{"compound": "amorphous ternary oxide containing indium and gallium in a mole ratio of 1 to 5", "system": "Ga atom (bonded to 4 O; 3.48 Å from the defect) at interstitial H (charge -1; as H on metal; nearest metals Ga at 1.5 Å, In at 2.5 Å, Ga at 2.8 Å, Ga at 2.9 Å and Ga at 3.2 Å)", "method": "LAK on r2SCAN geometries", "remark": "such values missed their lab check; a learned potential made the glass; usually not the lowest form at this charge", "⁷¹Ga quadrupole coupling C_Q (eQV_zz/h) [MHz]": 11.7}
{"compound": "amorphous ternary oxide containing gallium and zinc in a mole ratio of 2 to 1", "system": "Ga atom (bonded to 4 O; 2.52 Å from the defect) at an O vacancy holding one H (charge +1; as H on metal; the missing O was bonded to 2 Ga and 1 Zn; nearest metals Ga at 1.9 Å, Zn at 2.0 Å, Ga at 2.5 Å, Ga at 2.5 Å and Zn at 3.5 Å)", "method": "LAK on r2SCAN geometries", "remark": "such values missed their lab check; a learned potential made the glass; includes a lasting rearrangement of the glass", "⁷¹Ga quadrupole coupling C_Q (eQV_zz/h) [MHz]": 13.3}